When tetragonal AuSn2In in P4/mmm is calculated with DFT (LDA), the atomic volume is 22.4 Å^3/atom.